Calculated properties

monoclinic Sr2LaYSe4 (P2/m, monoclinic) by r2SCAN+rVV10 => electronic DOS at the Fermi energy 0.40 per eV per atom
orthorhombic In3Se (Imma, orthorhombic) by r2SCAN+rVV10 => electronic DOS at the Fermi energy 0.39 per eV per atom